Within DFT (PBEsol), orthorhombic PtSi (Pnma) (+1.5% biaxial strain in the (100) plane) is found to have an a of 5.508 Å, a lattice parameter b of 3.661 Å, a c-axis length of 6.002 Å, a density of 12.25 g/cm3, an average nearest-neighbour interatomic distance of 2.418 Å and a smallest first-neighbour distance of platinum of 2.418 Å. In the lab, PtSi (oP8, Pnma) shows a = 5.93 Å (on the paper's own axes). In the lab, unstrained PtSi (Pnma) shows a density of 12.4 g/cm³ (300 K). Within vdW-DF3-opt2, tetragonal Mg2STe (#122) is found to have a theoretical direct gap Eg,dir of 2.394 eV. Within MACE-MPA-0 (machine-learned potential), hexagonal CsY2TlTe4 (#187) (remark: without LO-TO splitting) is found to have a top zone-centre optical mode of 191 cm⁻¹. monoclinic Mg3VO4 (#13) ((100) in-plane biaxial strain of -3.6%) was studied in r2SCAN0, where its magnetic moment per atom equals 0.00 μB per atom.